Crystal	Symmetry	Theory	Result
scandium ruthenium carbide (Sc₃RuC₄)	C2/m, no. 12	r2SCAN meta-GGA	imaginary dielectric function ε2 (interband only) at 3 eV 14; imaginary dielectric function ε2 (interband only) at 5 eV 7.9
rubidium magnesium zinc fluoride (RbMgZnF₆)	Imma, no. 74	r2SCAN meta-GGA	plasma frequency 1.05 eV; RMS Fermi velocity 1.35 ×10⁵ m/s; ρλ 66.2 ×10⁻¹⁶ Ω m²; smallest principal plasma frequency 0.89 eV; maximum plasma energy ħω_p 1.28 eV; ρλ product along the best axis 55.5 ×10⁻¹⁶ Ω m²